Formula & Symmetry & Case & Theory & Calculated band-gap energy [eV] \\
\hline
MgSc$_2$Zn(110) surface & P4/mmm & 4.7 Å thick & HSE & 0.00 \\